r2SCAN on HSE06 geometries gives a complex of a Hf substitutional on Al and a vacancy on the O sublattice (Hf_Al–V_O) in corundum (Al2O3) (charge -2, spin 1/2, about C1 symmetry, nucleus: Al with 3 O at 1.78 to 1.88 Å, 2.57 Å from the atom with the most spin) a ²⁷Al quadrupolar coupling constant of -15.0 MHz and a net unpaired spin inside the atomic Voronoi polyhedron of 0.052 electrons.

PBEsol on HSE06 geometries gives a complex of a C substitutional on N and a Li substitutional on Al (C_N–Li_Al) in AlN (charge -2, spin 1/2, about C3v symmetry, nucleus: Al with 4 N at 1.90 to 1.94 Å, 2.8 Å from the atom with the most spin) a ²⁷Al quadrupolar coupling constant of 5.03 MHz and a net unpaired spin inside the atomic Voronoi polyhedron of 0.013 electrons.